r2SCAN+rVV10 run on 6-atom copper cluster supported on fluorinated α-Al2O3(0001) at a bridging fluorine coverage of 15.3 nm⁻², lowest heaped or upright form finished: closest Cu···Cu contact within the cluster = 2.27 Å, d_min(F_surf) = 2.17 Å, net Bader charge of the cluster = 0.08 e, net spin magnetization of the cluster by Hirshfeld partitioning = 0.0 μB, cluster–substrate binding energy excluding the relaxation of the detached cluster (positive = bound) = 0.67 eV
r2SCAN+rVV10 run on a 2-atom Cu cluster on Ge(100)-(2×1), with one H on each dimer atom, lowest heaped or upright form finished: closest Cu···Cu contact within the cluster = 2.22 Å, d_min(Ge_surf) = 2.35 Å, net Bader charge of the cluster = -0.10 e, net spin magnetization of the cluster by Hirshfeld partitioning = 0.0 μB, cluster–substrate binding energy excluding the relaxation of the detached cluster (positive = bound) = 1.94 eV
r2SCAN+rVV10 run on a 3-atom Cu cluster on bare TiN(100), lowest heaped or upright form finished: closest Cu···Cu contact within the cluster = 2.28 Å, d_min(N_surf) = 1.86 Å, net Bader charge of the cluster = -0.03 e, net spin magnetization of the cluster by Hirshfeld partitioning = 0.0 μB, cluster–substrate binding energy excluding the relaxation of the detached cluster (positive = bound) = 3.87 eV
DFT-PBEsol run on Cu_4/c-TaN(100) (clean surface, distorted cubic substrate), lowest flat-lying form (remark: a soft, vacancy-free slab, unlike the real crystal) finished: closest Cu···Cu contact within the cluster = 2.33 Å, d_min(N_surf) = 2.09 Å, net Bader charge of the cluster = -0.35 e, net spin magnetization of the cluster by Hirshfeld partitioning = 0.0 μB, cluster–substrate binding energy excluding the relaxation of the detached cluster (positive = bound) = 5.58 eV
r2SCAN+rVV10 run on Cu_6 on graphene, lowest heaped or upright form finished: closest Cu···Cu contact within the cluster = 2.32 Å, d_min(C_surf) = 2.12 Å, net Bader charge of the cluster = 0.26 e, net spin magnetization of the cluster by Hirshfeld partitioning = 0.0 μB, cluster–substrate binding energy excluding the relaxation of the detached cluster (positive = bound) = 1.54 eV
r2SCAN+rVV10 run on a 4-atom Cu cluster on α-cristobalite SiO2(101) with 2.4 OSiMe3 and 2.4 OH per nm², lowest heaped or upright form (remark: may include a change of the surface itself; an atom lies within the surface) finished: closest Cu···Cu contact within the cluster = 2.24 Å, d_min(H_surf) = 1.87 Å, net Bader charge of the cluster = 0.08 e, net spin magnetization of the cluster by Hirshfeld partitioning = 0.0 μB, cluster–substrate binding energy excluding the relaxation of the detached cluster (positive = bound) = 2.02 eV
RPBE run on a 4-atom Cu cluster on Co(0001), lowest heaped or upright form finished: closest Cu···Cu contact within the cluster = 2.45 Å, d_min(Co_surf) = 2.49 Å, net Bader charge of the cluster = 0.01 e, net spin magnetization of the cluster by Hirshfeld partitioning = 0.0 μB, cluster–substrate binding energy excluding the relaxation of the detached cluster (positive = bound) = 5.79 eV
r2SCAN+rVV10 run on Cu5 cluster on Cu(111), lowest heaped or upright form finished: closest Cu···Cu contact within the cluster = 2.39 Å, d_min(Cu_surf) = 2.38 Å, net Bader charge of the cluster = 0.07 e, net spin magnetization of the cluster by Hirshfeld partitioning = 0.0 μB, cluster–substrate binding energy excluding the relaxation of the detached cluster (positive = bound) = 8.46 eV
r2SCAN+rVV10 run on Cu5 cluster adsorbed on the bare WC(0001) surface with W termination, lowest flat-lying form finished: closest Cu···Cu contact within the cluster = 2.48 Å, d_min(W_surf) = 2.41 Å, net Bader charge of the cluster = -1.18 e, net spin magnetization of the cluster by Hirshfeld partitioning = 0.0 μB, cluster–substrate binding energy excluding the relaxation of the detached cluster (positive = bound) = 11.71 eV
r2SCAN+rVV10 run on adsorbed copper cluster of 2 atoms on single-layer MoSe2, lowest heaped or upright form finished: closest Cu···Cu contact within the cluster = 2.22 Å, d_min(Se_surf) = 2.37 Å, net Bader charge of the cluster = 0.11 e, net spin magnetization of the cluster by Hirshfeld partitioning = 0.0 μB, cluster–substrate binding energy excluding the relaxation of the detached cluster (positive = bound) = 1.61 eV
r2SCAN+rVV10 run on Cu_3 on clean Si(100)-p(2×2) with buckled dimers, lowest heaped or upright form (remark: may include a change of the surface itself; an atom lies within the surface) finished: closest Cu···Cu contact within the cluster = 2.47 Å, d_min(Si_surf) = 2.27 Å, net Bader charge of the cluster = -0.03 e, net spin magnetization of the cluster by Hirshfeld partitioning = 0.0 μB, cluster–substrate binding energy excluding the relaxation of the detached cluster (positive = bound) = 7.30 eV
r2SCAN+rVV10 run on 5-atom Cu cluster on Ru(0001), with a full layer of H in fcc hollows, lowest flat-lying form finished: closest Cu···Cu contact within the cluster = 2.42 Å, d_min(H_surf) = 1.89 Å, net Bader charge of the cluster = 0.96 e, net spin magnetization of the cluster by Hirshfeld partitioning = 0.0 μB, cluster–substrate binding energy excluding the relaxation of the detached cluster (positive = bound) = 7.51 eV
r2SCAN+rVV10 run on Cu_4 cluster on the clean GaN(10-10) surface, lowest flat-lying form (remark: the flat form isn't level) finished: closest Cu···Cu contact within the cluster = 2.27 Å, d_min(N_surf) = 1.91 Å, net Bader charge of the cluster = 0.48 e, net spin magnetization of the cluster by Hirshfeld partitioning = 0.0 μB, cluster–substrate binding energy excluding the relaxation of the detached cluster (positive = bound) = 6.44 eV
r2SCAN+rVV10 run on 4-atom copper cluster on an unsupported MoS2 monolayer with one out of 16 upper-layer S atoms missing, lowest flat-lying form (remark: the flat form isn't level) finished: closest Cu···Cu contact within the cluster = 2.30 Å, d_min(S_surf) = 2.24 Å, net Bader charge of the cluster = 0.72 e, net spin magnetization of the cluster by Hirshfeld partitioning = 0.2 μB, cluster–substrate binding energy excluding the relaxation of the detached cluster (positive = bound) = 5.65 eV
r2SCAN+rVV10 run on a 5-atom Cu cluster on bare wurtzite ZnO(10-10), lowest heaped or upright form finished: closest Cu···Cu contact within the cluster = 2.31 Å, d_min(O_surf) = 1.95 Å, net Bader charge of the cluster = 0.82 e, net spin magnetization of the cluster by Hirshfeld partitioning = 0.0 μB, cluster–substrate binding energy excluding the relaxation of the detached cluster (positive = bound) = 5.85 eV
r2SCAN+rVV10 run on a 5-atom Cu cluster on bare NiAl(110), lowest flat-lying form finished: closest Cu···Cu contact within the cluster = 2.46 Å, d_min(Ni_surf) = 2.30 Å, net Bader charge of the cluster = -1.45 e, net spin magnetization of the cluster by Hirshfeld partitioning = 0.0 μB, cluster–substrate binding energy excluding the relaxation of the detached cluster (positive = bound) = 9.73 eV